Simulation summary

Within r2SCAN+rVV10, a 5-atom Ir cluster on Ru(0001) (lowest form found, unreacted with the surface) (remark: this method missed its lab check; a larger cell may hold a lower, longer shape) is found to have an energy released per atom when isolated adatoms aggregate into the cluster (positive if exothermic) of 0.56 eV, a detachment energy of one atom to an isolated adatom of 1.01 eV, an energy per atom relative to the bulk metal of 0.88 eV, a binding energy per atom relative to free atoms (positive = bound) of 6.70 eV and an energy cost of dividing into two surface-bound clusters with 3 and 2 atoms of 1.30 eV.
a 6-atom Au cluster on θ-TaN(0001) terminated by one monolayer of NH in the next N positions (lowest-energy isomer identified, without surface reaction) was studied in RPBE (remark: the same calculation in r2SCAN+rVV10 missed its lab check; a larger cell may hold a lower, longer shape; an idealized termination), where its energy released per atom when isolated adatoms aggregate into the cluster (positive if exothermic) equals 0.95 eV, its energy per atom relative to the bulk metal equals 0.74 eV, its binding energy per atom relative to free atoms (positive = bound) equals 1.72 eV, its energy cost of dividing into two surface-bound clusters with 4 and 2 atoms equals 1.78 eV and its energy cost of dividing into two surface-bound clusters with 3 and 3 atoms equals 1.41 eV.
Within DFT (PBEsol), a 5-atom Co cluster on α-cristobalite SiO2(101) with 4.9 F per nm² (lowest form found, unreacted with the surface) (remark: the same calculation in r2SCAN+rVV10 missed its lab check; rests on an intact structure that is metastable against reacting with the surface; a cluster changed between flat and heaped in this method; the flat form isn't level) is found to have an energy released per atom when isolated adatoms aggregate into the cluster (positive if exothermic) of 2.91 eV, a detachment energy of one atom to an isolated adatom of 3.75 eV, an energy per atom relative to the bulk metal of 2.75 eV, a binding energy per atom relative to free atoms (positive = bound) of 3.07 eV and an energy cost of dividing into two surface-bound clusters with 3 and 2 atoms of 3.88 eV.
a 6-atom Ag cluster on TiN(111), with a full layer of NH in the places of the next N (lowest form found, unreacted with the surface) was studied in DFT (PBEsol) (remark: the same calculation in r2SCAN+rVV10 missed its lab check; a larger cell may hold a lower, longer shape; an idealized termination), where its energy released per atom when isolated adatoms aggregate into the cluster (positive if exothermic) equals 1.10 eV, its detachment energy of one atom to an isolated adatom equals 1.55 eV, its energy per atom relative to the bulk metal equals 1.28 eV, its binding energy per atom relative to free atoms (positive = bound) equals 1.81 eV, its energy cost of dividing into two surface-bound clusters with 4 and 2 atoms equals 1.56 eV and its energy cost of dividing into two surface-bound clusters with 3 and 3 atoms equals 1.55 eV.
a 2-atom Ru cluster on bare β-Si3N4(0001) (lowest form found, unreacted with the surface) was studied in HSE06+D3(BJ)//r2SCAN+rVV10 (remark: the same calculation in r2SCAN+rVV10 missed its lab check; the program warned about an electronic state; the surface is metastable, as it has a lower form), where its energy released per atom when isolated adatoms aggregate into the cluster (positive if exothermic) equals -0.14 eV, its detachment energy of one atom to an isolated adatom equals -0.27 eV and its binding energy per atom relative to free atoms (positive = bound) equals 4.96 eV.
Within HSE06+D3(BJ)//r2SCAN+rVV10, Au 4-mer on Si(111) with a complete CH3 termination of one CH3 on every top Si atom (lowest-energy isomer identified, without surface reaction) (remark: the same calculation in r2SCAN+rVV10 missed its lab check; may include a change of the surface itself) is found to have an energy released per atom when isolated adatoms aggregate into the cluster (positive if exothermic) of 1.43 eV, a binding energy per atom relative to free atoms (positive = bound) of 1.74 eV and an energy cost of dividing into two surface-bound clusters with 2 and 2 atoms of 1.18 eV.
tin cluster containing 4 atoms, supported on molybdenum(110) (lowest-energy isomer identified, without surface reaction) was studied in RPBE (remark: the same calculation in r2SCAN+rVV10 missed its lab check), where its energy released per atom when isolated adatoms aggregate into the cluster (positive if exothermic) equals 0.09 eV, its detachment energy of one atom to an isolated adatom equals 0.11 eV, its binding energy per atom relative to free atoms (positive = bound) equals 3.96 eV and its energy cost of dividing into two surface-bound clusters with 2 and 2 atoms equals 0.07 eV.
Pt_2/Gr (lowest-energy isomer identified, without surface reaction) was studied in DFT (PBEsol) (remark: the same calculation in r2SCAN+rVV10 missed its lab check), where its energy released per atom when isolated adatoms aggregate into the cluster (positive if exothermic) equals 0.65 eV, its detachment energy of one atom to an isolated adatom equals 1.30 eV and its energy per atom relative to the bulk metal equals 3.65 eV.
a 6-atom Ru cluster on bare α-Al2O3(0001) (lowest form found, unreacted with the surface) was studied in rev-vdW-DF2 (remark: the same calculation in r2SCAN+rVV10 missed its lab check; the flat form isn't level), where its energy released per atom when isolated adatoms aggregate into the cluster (positive if exothermic) equals 2.62 eV, its detachment energy of one atom to an isolated adatom equals 3.16 eV, its energy per atom relative to the bulk metal equals 2.50 eV, its binding energy per atom relative to free atoms (positive = bound) equals 4.66 eV, its energy cost of dividing into two surface-bound clusters with 4 and 2 atoms equals 3.66 eV and its energy cost of dividing into two surface-bound clusters with 3 and 3 atoms equals 4.62 eV.
Within r2SCAN+rVV10, a cluster of 3 Sn atoms on the bare MgO(100) surface (lowest-energy isomer identified, without surface reaction) (remark: this method missed its lab check) is found to have an energy released per atom when isolated adatoms aggregate into the cluster (positive if exothermic) of 0.95 eV, a detachment energy of one atom to an isolated adatom of 1.19 eV and a binding energy per atom relative to free atoms (positive = bound) of 2.47 eV.
Within DFT (PBEsol), Ti3 on S-deficient monolayer MoS2 (freestanding, one S vacancy per 16 top S sites) (lowest-energy isomer identified, without surface reaction) (remark: the same calculation in r2SCAN+rVV10 missed its lab check; each separated part has a vacancy of its own; a cluster reacted with the surface in this method; the heaped form may be barely stable, or a saddle; the flat form isn't level) is found to have an energy released per atom when isolated adatoms aggregate into the cluster (positive if exothermic) of -1.29 eV.
Within DFT (PBEsol), iridium cluster containing 4 atoms, supported on titanium(0001) (lowest-energy isomer identified, without surface reaction) (remark: the same calculation in r2SCAN+rVV10 missed its lab check; includes a change of the slab's own moment; the program warned about an electronic state; the slab's magnetism may be an artefact) is found to have an energy released per atom when isolated adatoms aggregate into the cluster (positive if exothermic) of -0.07 eV, a detachment energy of one atom to an isolated adatom of -0.01 eV, an energy per atom relative to the bulk metal of -0.80 eV, a binding energy per atom relative to free atoms (positive = bound) of 9.18 eV and an energy cost of dividing into two surface-bound clusters with 2 and 2 atoms of 0.21 eV.
Within rev-vdW-DF2, Ti_3 on ML 1T-HfS2 (lowest-energy isomer identified, without surface reaction) (remark: the same calculation in r2SCAN+rVV10 missed its lab check) is found to have an energy released per atom when isolated adatoms aggregate into the cluster (positive if exothermic) of -0.02 eV, a detachment energy of one atom to an isolated adatom of 0.05 eV, an energy per atom relative to the bulk metal of 0.72 eV and a binding energy per atom relative to free atoms (positive = bound) of 4.66 eV.
rhodium cluster containing 3 atoms, supported on silver(111) (lowest-energy isomer identified, without surface reaction) was studied in RPBE (remark: the same calculation in r2SCAN+rVV10 missed its lab check; a cluster changed between flat and heaped in this method), where its energy released per atom when isolated adatoms aggregate into the cluster (positive if exothermic) equals 0.94 eV, its detachment energy of one atom to an isolated adatom equals 1.53 eV, its energy per atom relative to the bulk metal equals 1.79 eV and its binding energy per atom relative to free atoms (positive = bound) equals 3.19 eV.
Within r2SCAN+rVV10, a cluster of 4 Pd atoms on the bare AlN(10-10) surface (lowest-energy isomer identified, without surface reaction) (remark: this method missed its lab check) is found to have an energy released per atom when isolated adatoms aggregate into the cluster (positive if exothermic) of 0.41 eV, a detachment energy of one atom to an isolated adatom of 0.70 eV, a binding energy per atom relative to free atoms (positive = bound) of 3.46 eV and an energy cost of dividing into two surface-bound clusters with 2 and 2 atoms of 0.87 eV.
a cluster of 4 Rh atoms on the bare GaN(10-10) surface (lowest-energy isomer identified, without surface reaction) was studied in r2SCAN+rVV10 (remark: this method missed its lab check; a larger cell may hold a lower, longer shape), where its energy released per atom when isolated adatoms aggregate into the cluster (positive if exothermic) equals 0.88 eV, its detachment energy of one atom to an isolated adatom equals 1.16 eV, its energy per atom relative to the bulk metal equals 1.77 eV, its binding energy per atom relative to free atoms (positive = bound) equals 4.02 eV and its energy cost of dividing into two surface-bound clusters with 2 and 2 atoms equals 0.74 eV.